First-principles data

compound  system  theory  remark  integrated absorption intensity A gained per cell, as for one IR line of equal height [km/mol]
(10-10) face of beta-Si3N4 carrying 4.5 NH2 sites and 4.5 NH sites per nm²  gain peak (mostly the symmetric C-H stretch of CH3 bonded to N) in the infrared difference spectrum (after less before, reacting groups only, field normal to the surface, 20 cm-1 line width) of the step N-H* + Hf(NMe2)4 → N-Hf(NMe2)3* + HNMe2, 1.3 nm² cell  r2SCAN+rVV10  not checked against measurements; the product may have lower forms  180
amorphous SiO2 with 4.1 OH/nm²  gain peak (mostly the O-H stretch of weakly hydrogen-bonded OH bonded to Si) in the infrared difference spectrum (after less before, reacting groups only, field normal to the surface, 20 cm-1 line width) of the step O-H* + SiH3(NiPr2) → O-SiH3* + HNiPr2, 1.5 nm² cell  r2SCAN+rVV10  not checked against measurements; one small patch, and a learned potential made the glass; the product may have lower forms  5.0
Mo(110) with no preadsorbed species  gain peak (mostly the C-H stretch of CH3 bonded to C) in the infrared difference spectrum (after less before, reacting groups only, field normal to the surface, 20 cm-1 line width) of the step ZnEt2 → ZnEt* + Et*, 1.1 nm² cell  r2SCAN+rVV10  not checked against measurements; the product may have lower forms  6.3